DFT results

formula & symmetry & system & theory & calculated band gap [eV] & lab value \\
\hline
GeSi3C3Sn & P3m1 & -3% axial strain along [0001] at fixed cross-section & HSE06 & 0.00 & - \\
Zr4NiIn & P4/mcc & at 6 GPa & v2-sregTM & 0.00 & - \\
VPt3 & P63/mmc & no spin & PBEsol+SOC & 0.00 & - \\
Rb2TaBr6 & Fm-3m & - & PBEsol & 0.00 & - \\
Rb2GeBr3Cl2I & P1 & - & LDA & 0.40 & - \\
ordered Mg0.5Zn0.5O & P3m1 & - & GW (G₀W₀@PBE) & 3.58 & Mg0.5Zn0.5O (alloy): band gap 4.5 eV (film, metastable solid solution) \\
RuNi3Ag3Al & R3m & - & PBEsol & 0.00 & - \\
C4O2Se4 & P21/c & - & HSE06+D3 & 3.50 & - \\
Ge2Te5 & C2/m & +5.4% shear strain between [100] and [010] & HSE06 & 0.76 & - \\
KTlCl4 & I41/a & +4.5% biaxial strain in the (100) plane, other dimensions held & r²SCAN & 2.78 & - \\
ZnSnSSe & P63mc & - & DD-RSH-CAM & 1.33 & - \\
PtTeO & P4/mmm & - & HSE06 & 0.00 & - \\
CaIn2I4 & C2/m & - & HSEsol & 2.85 & - \\
Ti2V2C3 & R3m & +2% (0001) biaxial strain, out-of-plane dimension fixed & PBEsol & 0.00 & - \\
SnS2 & P21/c & - & LDA & 1.71 & SnS2 (P-3m1): band gap 2.2 eV (298 K, direct) \\
Zr2IrRu3 & R-3m & - & HSEsol & 0.00 & - \\